DFT results

## InLiK$_2$F$_6$ in Fm$\bar{3}$m, #225
r2SCAN results
energy of formation: -3.03 eV/atom